Sn<sub>3</sub>WP<sub>6</sub>O<sub>24</sub> [R3]
functional: r²SCAN + SOC
electronic band gap at the r2SCAN+SOC level: 3.01 eV

ScPbAgF<sub>6</sub> [P-31c]
functional: r2SCAN
minimum scandium–fluorine bond distance d<sub>min</sub>: 2.02 Å
minimum silver–fluorine bond distance d<sub>min</sub>: 2.45 Å
minimum lead–fluorine bond distance d<sub>min</sub>: 2.47 Å

La2Pd5Ga [I4mm]
functional: r2SCAN
unsigned quadrupole coupling constant (QCC) of Ga: 49.1 MHz
position of the highest-frequency peak in the gallium NQR spectrum: 24.6 MHz

monoclinic Co<sub>2</sub>Na<sub>2</sub>TeO<sub>6</sub>
functional: r²SCAN+U
number of electrons in occupied 3d states per Co atom: 7.2
normalized first moment of the occupied Co 3d projected density of states about the VBM: -2.63 eV
number of electrons in occupied 5s states per Te atom: 0.7
normalized first moment of the occupied Te 5s projected density of states about the VBM: -10.01 eV
number of electrons in occupied 5p states per Te atom: 1.3
normalized first moment of the occupied Te 5p projected density of states about the VBM: -6.13 eV

Li3Pt2Ge2 [R-3m]
functional: r2SCAN
absorption cross section per unit volume of a small sphere in water from 400 to 700 nm: 26 μm²/μm³
absorption cross section per unit volume of a small sphere in water from 700 to 1350 nm: 4.9 μm²/μm³

Sr2Sc2Sn2O [I4/mmm]
functional: r2SCAN
number of electrons in occupied 3d states per Sc atom: 1.6
occupied Sc 3d band center relative to the Fermi level: -2.65 eV
number of electrons in occupied 5s states per Sn atom: 1.6
occupied Sn 5s band center relative to the Fermi level: -7.38 eV
number of electrons in occupied 5p states per Sn atom: 3.9
occupied Sn 5p band center relative to the Fermi level: -1.81 eV

MnV2O4 [I41/a]
functional: r²SCAN+U
average net Bader charge per Mn atom: 1.50 e
average net Bader charge per V atom: 1.93 e
average net Bader charge per O atom: -1.34 e

Mn<sub>3</sub>Nb<sub>2</sub>Sc [P4/mmm]
functional: r2SCAN
mean Bader atomic volume of scandium: 13.2 Å^3
mean Bader atomic volume of niobium: 17.4 Å^3
mean Bader atomic volume of manganese: 18.4 Å^3

AlZnPt<sub>2</sub>Sr [I-4m2]
functional: r2SCAN
bulk modulus B: 100 GPa

CaGaSi [P63/mmc]
functional: r2SCAN
mean Bader atomic volume of calcium: 14.5 Å^3
mean Bader atomic volume of gallium: 23.0 Å^3
mean Bader atomic volume of silicon: 26.9 Å^3

Bi<sub>2</sub>Mg<sub>6</sub>PN [Fm-3m]
functional: r2SCAN
number of electrons in occupied 2p states per N atom: 5.0
normalized first moment of the occupied N 2p projected density of states about the VBM: -3.83 eV

Rh<sub>4</sub>NiV<sub>3</sub> [Pmma]
functional: r2SCAN
density of states at the Fermi level: 0.74 per eV per atom

V12Pt3As [Pmmm]
functional: r2SCAN
density of states at the Fermi level: 1.22 per eV per atom

PtCo<sub>2</sub>Cs<sub>2</sub>Se<sub>4</sub> [Fmmm]
functional: HSE06
computed direct band gap: 1.95 eV
computed E<sub>gap</sub> with SO coupling: 1.79 eV

CrHfGe [Pnma]
functional: r2SCAN
minimum chromium–germanium bond distance d<sub>min</sub>: 2.55 Å
minimum hafnium–germanium bond distance d<sub>min</sub>: 2.73 Å

marcasite-type osmium diphosphide
functional: r²SCAN + SOC
valence-band spin splitting Δ<sub>v</sub>: 0.00 meV
VB spin-splitting coefficient α: 0.00 eV Å
spin splitting of the conduction band: 0.00 meV
coefficient α of the linear-in-k spin splitting in the conduction band: 0.00 eV Å

Zn<sub>2</sub>Pd<sub>4</sub>ScY [R-3m]
functional: r2SCAN
position of the reflectivity dip: 450 nm
reflectance at the dip: 35 %

CuSr<sub>4</sub> [Pm-3m]
functional: r2SCAN
copper electric field gradient (V<sub>zz</sub>): 0.00 ×10²¹ V/m²

Y<sub>4</sub>C<sub>5</sub> [Pbam]
functional: r2SCAN
Drude plasma energy ħΩ_p: 3.26 eV
rms Fermi velocity ⟨v_F²⟩^(1/2): 4.32 ×10⁵ m/s
resistivity–mean free path product (ρλ): 22.0 ×10⁻¹⁶ Ω m²
minimum unscreened plasma frequency: 2.46 eV
maximum plasma energy ħω_p: 3.75 eV
resistivity–mean free path product along the best axis: 16.0 ×10⁻¹⁶ Ω m²

C<sub>8</sub>H<sub>18</sub>BrLiN<sub>2</sub>O<sub>4</sub> [Fdd2]
functional: r²SCAN+rVV10
m<sub>e</sub>* along c: 3.8 mₑ
conduction-band effective mass along b: 4.8 mₑ
electron effective mass along a: 5.0 mₑ

PdS2 [C2/m]
functional: r²SCAN+rVV10
computed direct band gap: 0.51 eV

YbV(AsO4)2 [C2/m]
functional: r²SCAN+U
number of electrons in occupied 4s states per As atom: 0.5
occupied As 4s band center relative to the Fermi level: -10.13 eV
number of electrons in occupied 4p states per As atom: 1.2
occupied As 4p band center relative to the Fermi level: -6.51 eV
number of electrons in occupied 2p states per O atom: 4.9
occupied O 2p band center relative to the Fermi level: -4.22 eV

PtSr<sub>2</sub>LiN<sub>2</sub> [Pmmm]
functional: r2SCAN
formation energy: -0.73 eV/atom

V3Ru4Si [R-3m]
functional: r2SCAN
real part of the dielectric function at 633 nm: 16
Im(ε) at 633 nm: 43

SnAg<sub>2</sub>TeS<sub>2</sub> [Imm2]
functional: r²SCAN+rVV10
stiffness matrix element C<sub>44</sub>: 18.1 GPa
stiffness matrix element C<sub>55</sub>: 13.2 GPa
stiffness matrix element C<sub>66</sub>: 4.6 GPa

Sr<sub>2</sub>AsN<sub>2</sub> [C2/m]
functional: r2SCAN
number of electrons in occupied 4s states per As atom: 1.8
normalized first moment of the occupied As 4s projected density of states about the VBM: -9.40 eV
number of electrons in occupied 4p states per As atom: 4.9
normalized first moment of the occupied As 4p projected density of states about the VBM: -1.28 eV
number of electrons in occupied 2p states per N atom: 3.5
normalized first moment of the occupied N 2p projected density of states about the VBM: -7.10 eV

ordered Hf<sub>0.5</sub>Ti<sub>0.5</sub> [Cmcm]
functional: r2SCAN
shortest Ti–Ti distance: 2.73 Å
minimum hafnium–titanium bond distance d<sub>min</sub>: 2.93 Å

P2NHF4 [#14]
functional: HSE06
computed direct band gap: 6.05 eV
computed E<sub>gap</sub> with SO coupling: 6.05 eV

Re<sub>3</sub>RbBr<sub>10</sub> [C2/m]
functional: r²SCAN+rVV10
average net Bader charge per Rb atom: 0.85 e
average net Bader charge per Re atom: 1.06 e
average net Bader charge per Br atom: -0.40 e

Au3In2 [P-3m1]
functional: r2SCAN
unscreened Drude plasma energy: 6.97 eV
minimum unscreened plasma energy over polarizations: 6.43 eV
lowest plasmon energy ħω_pl: 10.69 eV
−Re(ε)/Im(ε) at a wavelength of 633 nm: 0.95
absorptance averaged over the solar spectrum in the opaque limit: 24 %
visible transmittance T<sub>vis</sub> at a film thickness of 10 nm: 22 %

Bi<sub>2</sub>InLiK<sub>2</sub> [Ibam]
functional: r²SCAN+rVV10
formation energy: -0.55 eV/atom

In<sub>4</sub>CuLa<sub>5</sub> [P4/mmm]
functional: r2SCAN
total magnetic moment per atom: 0.03 μB per atom